First-principles data

| crystal | case | functional | remark | result |
|---|---|---|---|---|
| Sn-O scission by HF(aq) in Sn(CH3)(OH)2-OSn(OH)2CH3 (Sn-oxo resist cluster model) | 3 added explicit waters, c(etchant) = 1 mol/L, via initial addition of the new group to the metal | ωB97M-V/C-PCM//B3LYP-D4 | this method missed its lab check; no saddle was found, so a constrained structure stands in for it; includes the metal's uptake of water; the metal may hold too few waters; forms with a further bridge, which can be much lower, were left out | ΔG(TS4) vs. separated reactants (Sn–O cleavage, 25 °C) 5.3 kJ mol⁻¹ |
| Σ83 (735)[11-2] symmetric tilt grain boundary in rock-salt TiC | - | r2SCAN | not checked against measurements | specific grain boundary energy 2.83 J m-2; area-normalized excess volume 0.24 Å |
| AlAs | interstitial P (P_i) | DD-RSH-CAM | a lower state may be missing; the guest may have taken a host atom's site; this method missed its lab check | (−/+) transition level above the valence band 1.07 eV; (−/+) transition level below the conduction band 1.16 eV |
| the reaction SiHI* → SiI* + H* on Si-terminated ZrSi2(021) (axes c < a < b) | - | rev-vdW-DF2 | - | stretched Si-H bond length in the TS geometry (bond breaking) 2.02 Å; magnitude of the TS imaginary frequency with the slab atoms held fixed 757 cm^-1; q_ads(TS), net Bader charge -0.57 e; zero-point energy correction to the forward activation energy -0.08 eV |
| interstitial H near the interface of amorphous Al2O3 on amorphous InGa3Zn2O8 | 4.1 Å into the amorphous Al2O3 from interface 2, bonded to 1 O at charge +1, bonded to 2 Al at charge -1 | HSE06 | one site in one model; one charge is only metastable; its depth differs with its charge; this method missed its lab check; includes rebonding | ΔQ = (Σ m_i ΔR_i²)^½ between charge states +1 and -1 11.7 amu^½ Å |
| electron-attachment-induced fragmentation of vapor-phase TeOF3 into TeF3⁻ and neutral O | - | PBE0-D3(BJ)//ωB97X-D3(BJ) | not checked against measurements | reaction threshold energy from thermochemistry at 0 K -0.01 eV |
| melt-quenched amorphous InGaZnO4 (quench rate 3 K/ps) | O atom (bonded to 3 Ga; 3.08 Å from the defect) at an O vacancy holding one H (charge +1; as H on metal; the missing O was bonded to 2 In and 1 Zn; nearest metals Zn at 1.8 Å, In at 2.1 Å, In at 2.1 Å, Ga at 3.3 Å and Zn at 3.5 Å) | r2SCAN | not checked against measurements; a learned potential made the glass; without the cell's charged background, about 0.2 eV higher per unit of positive charge; with the core hole its sign may differ | O 1s binding energy shift in the initial-state approximation, relative to the O mean in the pristine film 0.46 eV; change in the atom's initial-state O 1s binding energy on introducing the defect 0.12 eV |
| CH3-terminated amorphous SiO2 (4.1 Si-CH3 nm⁻²) | surface C atom (bonded to 3 H, and to C of the adsorbate; 1.7 Å below the adsorbate-free surface's top heavy atom) beside reacted acetic acid (turned into C3H7O2 (with CH3 from the slab, on Si)), areal coverage of 0.69 per square nanometer | r²SCAN on r²SCAN+rVV10 geometries | one small patch, and a learned potential made the glass; other products may be lower | Q_Bader of C (ground state) -0.03 e; Bader charge on core-ionised C, counting the hole's positive charge -1.12 e |